r2SCAN+U predicts that F6MnSnV (P-31c) has a calculated min. direct gap of 2.17 eV and a calculated SOC-corrected band gap of 1.97 eV.
HSE06 gives CrSe4TiV (Cm) a calculated min. direct gap of 1.38 eV.
HSE06 gives AlCdGaSe4 (I-4) a calculated min. direct gap of 2.67 eV, a calculated SOC-corrected band gap of 2.52 eV and a calculated Eg^dir (with SOC) of 2.52 eV.
HSE06 gives AgBi2IrO6 (R3) a calculated min. direct gap of 0.11 eV, a calculated SOC-corrected band gap of 0.20 eV and a calculated Eg^dir (with SOC) of 0.20 eV.
HSE06 predicts that KRbS4U (Cmcm) has a calculated min. direct gap of 1.35 eV, a calculated SOC-corrected band gap of 0.96 eV and a calculated Eg^dir (with SOC) of 0.96 eV.
HSE06 gives RbUF5 (P21/c) a calculated min. direct gap of 3.46 eV.
HSE06 gives Ca2SnTe3 (Immm) a calculated min. direct gap of 1.62 eV, a calculated SOC-corrected band gap of 1.49 eV and a calculated Eg^dir (with SOC) of 1.57 eV.
HSE06 gives Pm2Rb3ScTe6 (C2/m) (remark: 4f levels left out) a calculated min. direct gap of 2.44 eV.
r2SCAN predicts that B6La4O15 (C2/c) has a calculated min. direct gap of 5.35 eV.
HSE06 gives CeCs2Se6Tb2 (C2/m) (remark: 4f levels left out) a calculated min. direct gap of 2.11 eV.
r2SCAN+U predicts that NpO8RbS2 (P21/c) has a calculated min. direct gap of 3.01 eV and a calculated SOC-corrected band gap of 2.89 eV.
r2SCAN+rVV10 predicts that C8H11ClN4S (P-1) has a calculated min. direct gap of 3.16 eV.
HSE06 predicts that As4K2SnZn3 (Cm) has a calculated min. direct gap of 0.23 eV, a calculated SOC-corrected band gap of 0.17 eV and a calculated Eg^dir (with SOC) of 0.17 eV.
HSE06 predicts that CI2N2Sr2 (C2/m) has a calculated min. direct gap of 5.22 eV, a calculated SOC-corrected band gap of 4.84 eV and a calculated Eg^dir (with SOC) of 4.97 eV.
r2SCAN+U gives CrHO8Se3 (P21/c) a calculated min. direct gap of 3.29 eV.
r2SCAN+U+rVV10 predicts that MnGaICl4 (C2/m) has a calculated min. direct gap of 3.21 eV and a calculated SOC-corrected band gap of 2.94 eV.